With PET-OMAD-S (machine-learned potential), we obtain for Au₆InMg (space group P6̄m2) a bulk modulus B0 of 131 GPa. Calculations on ordered MgS₀.₅Te₀.₅ (space group P3m1) (at 1 GPa) with GAM yield a volume of 28.0 Å³ per atom. With PBEsol, we obtain for Cu₃Pt (space group R3̄m) a lowest optical phonon frequency at Γ (imaginary shown as negative) of 68.54 cm⁻¹. With r2SCAN, we obtain for MgPd₂Pt (space group P4/mmm) (+2% biaxial strain in the (001) plane) (remark: without LO-TO splitting) a highest phonon wavenumber at q = 0 (without LO–TO splitting) of 258 cm⁻¹. Calculations on PbSn₇ (space group P4̄3m) with PBEsol yield a bulk modulus B0 of 40 GPa. Calculations on Li₂Na₂P₂Sr (space group R3̄m) with PBEsol yield an elastic stiffness coefficient c33 of 57.91 GPa, an elastic stiffness coefficient c44 of 27.49 GPa, a ν_VRH of 0.186, a longitudinal sound speed in the polycrystalline material of 5.614 km/s, a speed of sound (shear waves, polycrystal) of 3.487 km/s and a Debye temperature ΘD from the average sound velocity of 418.4 K. Calculations on AgSbS (space group C2/m) (at 6 GPa) with revTPSS yield a volume of 20.6 Å³ per atom. With HSE06, we obtain for Ag₂CdSnTe₄ (space group I4̄2m) a formation energy per atom of -0.32 eV per atom. Calculations on RhCo4 (space group I4/m) with PBEsol yield a calculated band gap Eg of 0.00 eV. With PBEsol+DMFT, we obtain for FeMn (space group Cmmm) a largest local d moment surviving at long times in the paramagnet of 0.795 Bohr magnetons, a max. instantaneous d moment of 2.200 Bohr magnetons and a quasiparticle mass enhancement factor m*/mb of 1.961. With rVV10, we obtain for CrCu₂S₄ (space group I4̄2m) (at 8 GPa) (remark: without LO-TO splitting) a highest phonon wavenumber at q = 0 (without LO–TO splitting) of 472 cm⁻¹. With HSE06, we obtain for BaC₂ (space group C2/m) a volume of 23.3 Å³ per atom. Calculations on Ba2Sr3Pd (space group Immm) (-0.8% biaxial strain in the (001) plane) with HSE06 yield a lowest optical phonon frequency at Γ (imaginary shown as negative) of 31.00 cm⁻¹. With r2SCAN, we obtain for Ga₂N₅PSi₂Sr₂ (space group P1) a volume of 14.2 Å³ per atom. Calculations on Sb₃SeTe₂Y₆ (space group C2/m) with HSE06 yield a volume of 28.4 Å³ per atom. With MACE-MPA-0 (machine-learned potential), we obtain for Li₂O₆OsSr (space group Fm3̄m) (remark: without LO-TO splitting) a highest phonon wavenumber at q = 0 (without LO–TO splitting) of 882 cm⁻¹.